Calculated properties

(SiO₂)₀.₇₁(Al₂O₃)₀.₂₉ glass; r²SCAN (remark: a learned potential made the glass); static dielectric constant: 5.343
amorphous Ge29Sb19Si13Se39; r²SCAN (remark: a learned potential made the glass); static dielectric constant: 15.433
(SnO₂)₀.₄₅₉(ZnO)₀.₃₆₅(In₂O₃)₀.₁₇₆ glass; r²SCAN (remark: a learned potential made the glass); static dielectric constant: 15.596
(Al₂O₃)₀.₂₉₉(HfO₂)₀.₄₅₅(SiO₂)₀.₂₄₇ glass; r²SCAN (remark: a learned potential made the glass); static dielectric constant: 10.390
amorphous Zn48In35Ga17 oxide; r²SCAN (remark: a learned potential made the glass); static dielectric constant: 13.607
In₁₆P₁₂Te₇₂ glass; r²SCAN (remark: a learned potential made the glass); static dielectric constant: 30.987
(Al₂O₃)₀.₅₃₈(MgO)₀.₄₆₂ glass; r²SCAN (remark: a learned potential made the glass); static dielectric constant: 8.506
C₅₁H₄₉ glass (at.%, density 2.168 g/cm³); r²SCAN (remark: a learned potential made the glass); static dielectric constant: 4.747
Ge₄₂Te₃₅Se₂₃ glass; r²SCAN (remark: a learned potential made the glass); static dielectric constant: 17.972
(ZrO₂)₀.₄₆₃(SiO₂)₀.₂₉₄(Al₂O₃)₀.₁₃(HfO₂)₀.₁₁₃ glass; r²SCAN (remark: a learned potential made the glass); static dielectric constant: 13.148
(Al₂O₃)₀.₄₁₈(SiO₂)₀.₃₈₃(TiO₂)₀.₁₉₉ glass; r²SCAN (remark: a learned potential made the glass); static dielectric constant: 8.060
amorphous Ge30As11Se52S7; r²SCAN (remark: a learned potential made the glass); static dielectric constant: 9.491
(La₂O₃)₀.₃₃₃(SrO)₀.₄₂₆(Al₂O₃)₀.₀₈₅(SiO₂)₀.₁₅₆ glass; r²SCAN (remark: a learned potential made the glass); static dielectric constant: 19.001
amorphous Hf57La43 oxide; r²SCAN (remark: a learned potential made the glass); static dielectric constant: 23.586
(Al₂O₃)₀.₅₁(P₂O₅)₀.₂₉(Li₂O)₀.₂ glass; r²SCAN (remark: a learned potential made the glass); static dielectric constant: 6.319
Si₂₆As₂₁Se₅₃ glass; r²SCAN (remark: a learned potential made the glass); static dielectric constant: 7.073